L12 NbRh<sub>3</sub>
functional: HSE12+SOC
electronic DOS in a window of about ±0.2 eV centered on the Fermi energy: 0.316 states/eV per atom
average v<sub>F</sub>: 7.430 10⁵ m/s

(10-10)-oriented La<sub>4</sub>AsTe<sub>3</sub> surface in R-3m, no. 166, t<sub>film</sub> = 5.1 Å
functional: SG4
electronic DOS in a window of about ±0.2 eV centered on the Fermi energy: 0.644 states/eV per atom

LaRhGa, (10-10) thin film, thickness t ≈ 12 Å (ordered-cell indices)
functional: DFT (r2SCAN)
electronic DOS in a window of about ±0.2 eV centered on the Fermi energy: 0.725 states/eV per atom

(311)-oriented α-Po surface, t<sub>film</sub> = 7.0 Å
functional: DFT-LDA
electronic DOS in a window of about ±0.2 eV centered on the Fermi energy: 0.737 states/eV per atom